Calculated properties

* Q³ α-cristobalite SiO2(101) surface (4.9 SiOH nm⁻²), band of the bend of OH bonded to Hf and Si (one mode per cell) at the reacting site before the step O-HfCl3* + N2H4 → O-HfCl2(NHNH2)* + HCl (earlier: HfCl4 binds at O-H and loses Cl as HCl), 1.6 nm² cell: DFT (PBEsol) (remark: not checked against measurements) absolute IR intensity A per cell (E-field perpendicular to the surface) 110 km/mol
* amorphous InGaZnO4 with a low mass density of 5.53 g cm⁻³, O atom (neighbours Ga at 1.89 Å (which has 5 O), Zn at 2.02 Å (4 O), In at 2.04 Å (5 O)), defect-free, quenched sample 7: HSE06 ΔSCF on r²SCAN geometries (remark: not checked against measurements; a learned potential made the glass) E_B(O 1s) − ⟨E_B(O 1s, defect-free film)⟩ -0.02 eV